Simulation summary

Y4Co2Pd (space group Cm) by DFT (r2SCAN) -> d$_{NN}$(Co–Co) 2.30 Å, closest Y–Co contact distance 2.74 Å, closest Co–Pd contact distance 2.82 Å, closest Y–Pd contact distance 2.83 Å
Y$_3$NiTe (space group C2/m) by r²SCAN+rVV10 -> d$_{NN}$(Ni–Ni) 2.69 Å, closest Y–Ni contact distance 2.69 Å, closest Y–Te contact distance 3.15 Å
MgCo4In6 (space group I-42m) by DFT (r2SCAN) -> d$_{NN}$(Co–Co) 2.36 Å, closest Co–In contact distance 2.59 Å, closest Mg–In contact distance 3.12 Å
RhPt$_6$Au (space group P4/mmm) by DFT (r2SCAN) -> d$_{NN}$(Pt–Pt) 2.75 Å, closest Rh–Pt contact distance 2.75 Å, closest Pt–Au contact distance 2.80 Å
LaRhZn$_2$ (space group Pmmn) by DFT (r2SCAN) -> d$_{NN}$(Zn–Zn) 2.54 Å, closest Rh–Zn contact distance 2.59 Å, closest La–Rh contact distance 2.86 Å
VW$_5$Mo$_6$ (space group Immm) by DFT (r2SCAN) -> closest V–Mo contact distance 2.71 Å, closest W–Mo contact distance 2.71 Å
C$_{10}$H$_{12}$F$_6$FeN$_4$O$_6$S$_2$ (space group P$\bar{1}$) by r²SCAN+rVV10 -> closest C–H contact distance 1.09 Å, closest C–N contact distance 1.15 Å, closest C–F contact distance 1.33 Å, closest O–S contact distance 1.44 Å, closest Fe–O contact distance 2.08 Å
Sc$_2$NiGeSi (space group C2/m) by DFT (r2SCAN) -> closest Ni–Si contact distance 2.28 Å, closest Ni–Ge contact distance 2.45 Å, closest Sc–Ge contact distance 2.73 Å, closest Sc–Si contact distance 2.76 Å
FrRbSe2 (space group P-62m) by r²SCAN+rVV10 -> d$_{NN}$(Se–Se) 2.40 Å, closest Rb–Se contact distance 3.49 Å, closest Fr–Se contact distance 3.64 Å
Ca$_3$Ni$_6$PdPt$_2$ (space group R$\bar{3}$m) by DFT (r2SCAN) -> closest Ni–Pt contact distance 2.52 Å, closest Ni–Pd contact distance 2.61 Å, closest Ca–Ni contact distance 2.92 Å, closest Ca–Pt contact distance 2.92 Å
Ba$_5$Ga$_2$Sn$_5$ (space group C2/m) by DFT (r2SCAN) -> closest Ga–Sn contact distance 2.67 Å, d$_{NN}$(Sn–Sn) 3.31 Å, closest Ba–Ga contact distance 3.56 Å, closest Ba–Sn contact distance 3.60 Å
Eu$_3$Pt$_2$ (space group R$\bar{3}$) by DFT (r2SCAN) -> closest Eu–Pt contact distance 2.97 Å
Cs4K3Au3O2 (space group Immm) by DFT (r2SCAN) -> closest K–O contact distance 2.64 Å, closest Cs–O contact distance 2.76 Å, closest Cs–Au contact distance 3.65 Å
CsLiHgCl$_4$ (space group P2$_1$/m) by r²SCAN+rVV10 -> closest Hg–Cl contact distance 2.41 Å, closest Li–Cl contact distance 2.41 Å, closest Cs–Cl contact distance 3.37 Å
C$_{12}$H$_{14}$CdN$_4$O$_7$S (space group Cc) by r²SCAN+rVV10 -> closest O–H contact distance 0.98 Å, closest C–H contact distance 1.08 Å, closest O–N contact distance 1.23 Å, closest C–N contact distance 1.33 Å, d$_{NN}$(C–C) 1.39 Å, closest C–S contact distance 1.81 Å
Y3Ni7Pd2 (space group R-3m) by DFT (r2SCAN) -> d$_{NN}$(Ni–Ni) 2.47 Å, closest Ni–Pd contact distance 2.59 Å, closest Y–Ni contact distance 2.82 Å, closest Y–Pd contact distance 2.89 Å